{"formula": "FePt6Cu", "sg": "P4/mmm", "xc": "EAM (force field)", "frequency of the lowest Γ-point optical mode (negative values denote imaginary frequencies) [1/cm]": 79.15}
{"formula": "alpha-NbO2", "sg": "I41/a", "xc": "vdW-DF3-opt2", "frequency of the lowest Γ-point optical mode (negative values denote imaginary frequencies) [1/cm]": 67.89}